Simulation summary

A (100) slab of Ga<sub>3</sub>As<sub>2</sub>P (I-4m2) (10.0 Å thick) was studied in DFT-r2SCAN, where its surface energy equals 0.8 J/m².
Within DFT-PBE, a (111) slab of gold (Au) (14.1 Å thick) is found to have a density of states within about 0.2 eV of the Fermi level of 0.291 states/eV per atom.
Fe<sub>2</sub>MnPtNi<sub>4</sub> (Pmm2) was studied in DFT-PBEsol, where its lattice constant a equals 3.594 Å, its lattice constant b equals 3.572 Å, its lattice constant c equals 7.191 Å, its density equals 10.73 g/cm³, its mean distance to the nearest neighbour equals 2.486 Å and its mean distance from Mn to its 12 nearest neighbours equals 2.556 Å.
zirconia (ZrO<sub>2</sub>) (Ccce) (biaxially strained by -3.6% in the (110) plane) was studied in DFT-PBE, where its computed widest gap near the Fermi level equals 3.851 eV and its computed gap between filled and empty levels equals 3.851 eV. Experiment gives ZrO2 (phase not stated) a band gap of 5.8 eV (gate oxide).
Within MACE-MPA-0 (machine-learned potential), a neutral Sb vacancy (site 1 of 6) in ordered In<sub>0.5</sub>Ga<sub>0.5</sub>Sb (P3m1) (pure-element reservoirs, 36-atom supercell) is found to have a formation energy of 1.8 eV.
Within revTPSS, Pt<sub>3</sub>PdSb<sub>8</sub> (R-3) is found to have a density of states within about 0.4 eV of the Fermi level of 0.254 states/eV per atom.
An Al-for-In substitution (site 4 of 4) in ordered InSe<sub>0.75</sub>S<sub>0.25</sub> (P3m1) (1 out of 16) was studied in PBE0@PBE, where its computed widest gap near the Fermi level equals 1.734 eV and its computed gap between filled and empty levels equals 1.734 eV.
A (100) slab of MgPbO<sub>2</sub> (P4/nmm) (8.0 Å thick) was studied in DFT-PBE, where its computed smallest direct gap equals 0.457 eV.
A (11-20) slab of Ga<sub>3</sub>Al<sub>2</sub>P<sub>2</sub>As<sub>3</sub> (R3m) (4.0 Å thick) was studied in DFT-PBE, where its mean distance to the nearest neighbour equals 2.369 Å, its distance between the film's outermost nuclei equals 2.629 Å and its shortest distance between two atoms equals 2.301 Å.
A (11-20) slab of ordered ZnS<sub>0.75</sub>Se<sub>0.25</sub> (P3m1) (5.7 Å thick) was studied in revPBE, where its ionization energy equals 6.0 eV.
Within DFT-PBEsol, the (110) surface of zinc-blende CdS (F-43m) (10.3 Å film) is found to have a computed band gap of 1.5 eV. In the lab, bulk CdS (sphalerite, F-43m) shows a band gap of 2.42 eV (298 K).
Within DFT-PBEsol, the (11-20) surface of EuZn2P2 (P-3m1) (4.0 Å film) is found to have a mean distance to the nearest neighbour of 2.449 Å, a distance between the film's outermost nuclei of 2.180 Å and a shortest distance between two atoms of 2.341 Å.
A (11-20) slab of ordered Cd<sub>0.5</sub>Mg<sub>0.5</sub>Te (P3m1) (6.9 Å thick) was studied in HSE06@PBE, where its ionization energy equals 6.1 eV.
OsRuAl<sub>4</sub> (C2/m) was studied in DFT-HSE06, where its computed smallest direct gap equals 1.168 eV.
A sheet of BAs (P-6m2) (2 layers) was studied in DFT (LDA) (remark: doubtful), where its ionization energy equals 5.1 eV.
TaNbN2 (C2) was studied in PET-OMAD-S (machine-learned potential), where its formation energy equals -1.3 eV per atom.
Within DFT-PBE, a (010) slab of V<sub>3</sub>Mn (Cmmm) (4.2 Å thick) (remark: doubtful) is found to have a surface energy of 2.7 J/m².
Within DFT-PBE, the (111) surface of AuGa2 (Fm-3m) (14.3 Å film) is found to have a density of states within about 0.2 eV of the Fermi level of 0.397 states/eV per atom.
A neutral Ge vacancy (site 6 of 9) in ordered Ge<sub>0.9</sub>Sn<sub>0.1</sub> (R3m) (30-atom cell, Sn-rich growth conditions) was studied in DFT-r2SCAN (remark: doubtful: it includes the strain energy of another functional's geometry), where its formation energy equals 3.0 eV.
cubic perovskite lanthanum aluminate was studied in DFT-PBEsol, where its lattice constant a equals 3.767 Å, its density equals 6.643 g/cm³, its mean distance to the nearest neighbour equals 2.040 Å and its mean distance from La to its 12 nearest neighbours equals 2.664 Å. Experiment gives it a = 3.792 Å (cubic, cubic cell). Experiment gives LaAlO3 (rhombohedral perovskite, R-3c) a density of 6.51 g/cm³.
A neutral W vacancy (next to 6 S) in a sheet of W<sub>3</sub>S<sub>5</sub>Te (27-atom supercell) was studied in DFT-PBEsol (remark: doubtful), where its work function equals 4.7 eV.
Within DFT-PBE, a neutral Al vacancy (site 2 of 3) in Pt<sub>4</sub>CuAl<sub>10</sub> (I4/mmm) (30-atom supercell) is found to have a mean outward shift of the defect site's first shell of neighbours of 0.029 Å and a largest shift of a host atom of 0.057 Å.
Within DFT-PBEsol, GeSi4 (R-3m) is found to have a computed widest gap near the Fermi level of 0.434 eV and a computed gap between filled and empty levels of 0.434 eV. As measured, Si0.8Ge0.2 (alloy, amorphous) has an optical gap of 1.62 eV (film, hydrogenated (a-Si1-xGex:H), glow discharge).
Within GFN1-xTB (tight binding), SnC2Si5 (Cm) is found to have a computed band gap of 0.0 eV.
KSn2AsBr2 (11-20) (P-6m2, No. 187) (film thickness 4.2 Å) was studied in SCAN (remark: doubtful: it includes the strain energy of another functional's geometry), where its surface energy equals 0.2 J/m².
Within r²SCAN+D3(BJ)-ATM, a free-standing 2D crystal of niobium diselenide (NbSe<sub>2</sub>) (P6<sub>3</sub>/mmc) (4 monolayers) is found to have a density of states within about 0.2 eV of the Fermi level of 0.885 states/eV per atom.
Within DFT-r2SCAN, a free-standing 2D crystal of BiSb<sub>3</sub>Se<sub>4</sub>Te<sub>2</sub> (Pm) (2 monolayers) is found to have a hole mass (harmonic mean over directions) of 1.424 m_e.
A (010) slab of TiW<sub>4</sub> (Fmmm) (9.0 Å thick) was studied in DFT-PBEsol, where its work function equals 4.9 eV.
The (100) surface of Te8S (C2) (7.4 Å film) was studied in DFT-PBE, where its ionization energy equals 4.7 eV.
Within DFT-r2SCAN, the (010) surface of Ta2NbCN2 (Amm2) (9.2 Å film) is found to have a density of states within about 0.2 eV of the Fermi level of 0.426 states/eV per atom.
Ca3SnTe4 (Pm-3m) was studied in PET-MAD-S 1.6 (machine-learned potential), where its transverse speed of sound in a polycrystal equals 2.339 km/s and its elastic Debye temperature equals 242.2 K.
Within DFT (LDA), a free-standing 2D crystal of CoNiBr<sub>4</sub> (C2/m) (2 monolayers) is found to have a largest spin moment on one atom of 2.371 μB.